DFT results

post-reactive complex for TiCl4 + Zn(C2H5)2 → Ti(C2H5)Cl3 + Zn(C2H5)Cl (ligand exchange, gas phase), spin multiplicity 1
functional: ωB97M-V//ωB97X-D3(BJ)
remark: not checked against measurements
enthalpy at 298 K relative to the separated reactants: -74.6 kJ/mol